L12 Mg₃In
functional: DFT (PBEsol)
density of states N(E) averaged over approximately E_F ± 0.2 eV: 0.410 states/eV per atom

InScN₂ (#156), P3m1 ordered phase, 38% dissimilar pairs
functional: DFT (r2SCAN)
E_form: -1.00 eV per atom

MoReS₃Se (#156)
functional: PBE+D3(BJ)
average volume per atom: 17.8 Å³/atom

Hf₃Nb₅N₈ (#42), +3% equibiaxial strain in (001)
functional: LAK
remark: doubtful: the average over energy may be far from the value at the Fermi level itself, and can even change the other way
density of states N(E) averaged over approximately E_F ± 0.4 eV: 0.327 states/eV per atom